DFT results

bare Cu(111), inhibitor layer of diethyl disulfide (bound by Et2S2 → 2 C2H5S*), 1.48 nm² cell by r2SCAN+rVV10 (remark: this method missed its lab check on layers' densities and losses) => reaction energy per added molecule (from 0 to 0.7 per nm²) -2.93 eV
TiN (100), bare, inhibitor layer of phenol (bound by phenol → C6H5O* + ½ H2), lateral cell area: 1.78 nm² by RPBE//r2SCAN+rVV10 (remark: r2SCAN+rVV10 missed its lab check on layers' densities and losses; its electronic state is in doubt) => reaction energy per added molecule (from 0 to 0.6 per nm²) -0.35 eV